isolated neutral Rb–Bi diatomic system, lowest electronic state found, relative to the separate atoms; scalar-relativistic CCSD(T) (remark: not checked against measurements; lacks spin-orbit coupling, which matters here); potential energy of interaction with the atoms 3 Å apart -0.468 eV
potassium in place of an tantalum atom in amorphous Ru$_{50}$Ta$_{50}$, mean over sites; DFT (r2SCAN) (remark: not checked against measurements; a learned potential made the glass; only 2 sites gave a value); substitution energy with bulk K and bulk Ta as reference states 5.24 eV
aqueous SiH(SiH$_{3}$)$_{2}$-SiH$_{3}$ + H2O reaction assisted by HF (Si–Si cleavage in a cluster model of silicon), 3 further explicit waters, etchant at 1 mol/L, direct path with no adduct; LC-ωPBE-D3(BJ)/SMD//B3LYP-D4 (remark: this method missed its lab check; the change with temperature is unreliable); log10 of the reaction rate per bond in 1/s from the Eyring equation at 80 °C with 1 M etchant -12.7
gas-phase reaction TeI2 + H2O → TeI(OH) + HI; ωB97M-V//PBE0-D3(BJ) (remark: not checked against measurements; the barrier from the reactants' complex may be much higher); single-step enthalpy of the transition state relative to separated reactants at 298 K 142.6 kJ mol⁻¹; ΔG‡ (298 K, 1 bar), one step, relative to separated reactants 186 kJ mol⁻¹; ΔG‡ (500 K, 1 bar), one step, relative to separated reactants 217 kJ mol⁻¹; ΔG‡ (700 K, 1 bar), one step, relative to separated reactants 248 kJ mol⁻¹
amorphous SiO2 with 4.1 OH per nm², reaction [CHO2]* + Hf(NMe2)4 → NMe2* + [CHO2]Hf(NMe2)3 (Hf(NMe2)4 = tetrakis(dimethylamido)hafnium) at a full inhibitor layer of HCOOH (bound by HCOOH + OH* → CHO2* + H2O; 4.1 per nm²), 1.45 nm² cell; rev-vdW-DF2//r²SCAN+rVV10 (remark: not checked against measurements; one patch of a glass that a learned potential made; the slab has a lower form); reaction energy before product desorption, relative to the separated reactants -1.62 eV; ΔE$_{rxn}$ (separated reactants → separated products) -1.07 eV
amorphous In-Ga-Zn oxide (In:Ga:Zn = 2:1:1), O atom (bonded to 1 In and 3 Zn; 3.14 Å from the defect) at interstitial H (charge +1; as a hydroxyl; nearest metals In at 2.6 Å, In at 2.8 Å, Ga at 2.8 Å, In at 2.9 Å and Ga at 3.1 Å); LAK on r²SCAN geometries (remark: such values missed their lab check; a learned potential made the glass); ¹⁷O QCC (C_Q) -3.13 MHz
clean h-La$_{2}$O$_{3}$(0001) surface, surface O atom (bonded to 2 La, and to Hf of the adsorbate; 0.9 Å above the adsorbate-free surface's top heavy atom) beside the adsorbed product of the step HfCl4 → HfCl3* + Cl*, coverage 0.83 per nm²; r²SCAN on r²SCAN+rVV10 geometries (remark: the product may have lower forms; a little less sure, as it converged slowly); q$_{Bader}$(O) with the core hole (hole charge included) -0.78 e
dissociation of adsorbed CH$_{3}$NH to adsorbed CH$_{3}$ and NH on Si-terminated TiSi(210) (lattice constants b < c < a); harmonic transition-state theory on rev-vdW-DF2 (remark: this method missed its lab check on barriers); base-10 logarithm of the forward reaction rate constant in s⁻¹ at 200 °C 0.1; base-10 logarithm of the forward reaction rate constant in s⁻¹ at 300 °C 2.5; base-10 logarithm of the forward reaction rate constant in s⁻¹ at 400 °C 4.1; log10 of the reverse rate constant in s⁻¹ at 300 °C, per site at unit coverages -4.2
Mg$_{3}$Ir (P6$_{3}$/mmc, no. 194), r2SCAN structure; r²SCAN + Boltzmann transport with a constant mean free path (remark: this method missed its lab check); 1/(e·abs(mean R$_{H}$)) at 295 K 5.61 ×10²² cm⁻³; ratio of Hall mobility to mean free path (in nm) at 295 K 0.726 cm2/V·s
the Σ37 (43-70)[0001] symmetric tilt grain boundary in hcp Ru; DFT (r2SCAN) (remark: may depend on the cell's size); min. Ru-Ru interatomic distance, d$_{min}$ 2.48 Å
wurtzite ZnO with Li on 4.17% of the cation sites and In on 4.17% of the cation sites, stress-free, one quasi-random Zn44Li2In2O48 cell, single domain; r²SCAN+rVV10 (remark: not checked against measurements); piezoelectric modulus e$_{33}$ 1.41 C/m²; piezoelectric modulus e$_{31}$ -0.69 C/m²; piezoelectric modulus e$_{15}$ -0.54 C/m²; clamped-film piezoelectric coefficient e$_{31}$,f -1.46 C/m²
TiSi$_{2}$ deposition by thermal ALD on (111)-oriented, silicon-terminated C54 TiSi$_{2}$ exposed to TiF$_{4}$ and then Si$_{3}$H$_{8}$ in each cycle, doses: 10 Pa for 2 s then 100 Pa for 10 s, with 5 s purges; a mean-field microkinetic model on RPBE//rev-vdW-DF2 (worse than guessing on published processes) (remark: this model missed its lab check; some by-products' volatility is assumed; saturation is unsure, as dense layers rebuild the surface; no growth of TiSi2; that may be false, as this functional puts deposition too far uphill; not yet steady); net per-cycle Si growth at 400 °C 0.046 atoms/nm²; net per-cycle Ti growth at 400 °C 0.00 atoms/nm²
AlEt3 adsorbed on bare RuAl(110), coverage 1.00 per nm², intact; r²SCAN+rVV10 (remark: this method missed its lab check; counts from the monomer, though the vapour can be largely dimers); E$_{slab}$+ads − E$_{slab}$ − E$_{ads}$,free -2.75 eV
O vacancy near the interface of m-ZrO$_{2}$(001) on a-SiO$_{2}$, 0.2 Å into the monoclinic ZrO2 from interface 1, total charge +1, reaction: H in the O vacancy → the vacancy + H on a nearby anion; DFT (r2SCAN) (remark: one path at one site in one model; not checked against measurements); reaction energy ΔE$_{r}$ (E$_{FS}$ − E$_{IS}$) 1.83 eV
amorphous GaZnO_x (Ga/Zn = 2/1), O atom (bonded to 1 Ga and 2 Zn; to 2 Ga and 2 Zn without the defect; 3.99 Å from the defect) at interstitial H (charge -1; as a hydroxyl; nearest metals Ga at 2.5 Å, Ga at 2.5 Å, Zn at 2.9 Å, Ga at 3.0 Å and Ga at 3.2 Å); LAK on r²SCAN geometries (remark: such values missed their lab check; a learned potential made the glass; metals trap two of the electrons, and in HSE06 such forms are almost never as stable as charge +1; includes a lasting rearrangement of the glass); ¹⁷O QCC (C_Q) 2.03 MHz
amorphous In2O3, In atom (bonded to 5 O and 1 H; to 6 O without the defect; 2.29 Å from the defect) at an O vacancy holding two H (charge 0; as two H on metals; the missing O was bonded to 4 In; nearest metals In at 2.0 Å, In at 2.2 Å, In at 2.3 Å, In at 2.6 Å and In at 3.7 Å); HSE06 on r²SCAN geometries (remark: such values missed their lab check, which had only other elements; a learned potential made the glass); ¹¹⁵In nuclear quadrupole coupling constant (C_Q) 279 MHz
interstitial H in amorphous In-Ga-Zn oxide (In:Ga:Zn = 5:1:3); HISS (remark: a learned potential made the glass; not checked against measurements); width (standard deviation) of the distribution of (+1/-1) transition levels over sites (charge -1 limited to the hydride form) 0.22 eV
Al$_{7}$BN$_{8}$ (Cm, no. 8), Zn interstitial defect (Zn$_\text{i}$), an ordered alloy; r²SCAN with HSE06 band edges (remark: a lower state may be missing; the guest may have taken a host atom's site); no-phonon line energy for hole trapping by the defect in charge state +1 2.77 eV; structural relaxation energy after a defect of charge +1 captures a hole 1.30 eV; average vibrational quantum for hole capture by a center of charge +1 83 meV; lower limit on the Huang–Rhys factor for hole capture by a center of charge +1 15.7; classical hole capture barrier (q = +1) 0.42 eV; luminescence band width at 300 K for capture of a hole by the defect with charge +1 0.80 eV
wurtzite-type ZnO with lithium substituted on 4.17% and boron on 4.17% of the cation sites, stress-free, one quasi-random Zn44Li2B2O48 cell; r²SCAN+rVV10; effective coordination number of Zn 3.9; average first-shell bond length of Zn 1.963 Å; effective coordination number of Li 3.9; average first-shell bond length of Li 1.946 Å; effective coordination number of B 4.0; average first-shell bond length of B 1.518 Å
hydroxylated m-HfO$_{2}$(001) slab with 7.6 bridge-bonded OH per nm² of surface, N atom (in C9H24HfN3; bonded to 2 C and Hf, and to Hf of the surface) of the adsorbed product of the step O-H* + Hf(NEtMe)4 → O-Hf(NEtMe)3* + HNEtMe, coverage 0.95 per nm²; r²SCAN ΔSCF on r²SCAN+rVV10 geometries (remark: its lab check passed, but had no case like this; the product may have lower forms); N 1s core-level binding energy (CLBE, from the surface's pre-adsorption vacuum level, aligned to one measured peak) 402.74 eV
the gas-phase dissociative ionization e⁻ + SiH3(SH) → SiH3⁺ + SH + 2 e⁻; ωB97M-V//ωB97X-D3(BJ) (remark: not checked against measurements); thermodynamic energy threshold E$_{thr}$ at 0 K 11.74 eV
atomic H adsorbed on Mo(110) precovered with 1.1 PhEt per nm², 1.75 nm² cell, PhEt: ethylbenzene; rev-vdW-DF2; nearest surface Mo distance from adsorbate H 1.94 Å
one H atom on free-standing monovacancy (V_C) graphene, at the transition state for passing through; HSE06-D3(BJ) on r²SCAN+rVV10 geometries (remark: the spin state depends on the k-mesh); magnetic moment from the integrated net spin density 1 Bohr magnetons
the reaction CHCO* → CH* + CO* on Ni(111); r²SCAN+rVV10//rev-vdW-DF2 (remark: the same calculation in rev-vdW-DF2 missed its lab check); energy barrier for the surface reaction from the adsorbed initial state 0.49 eV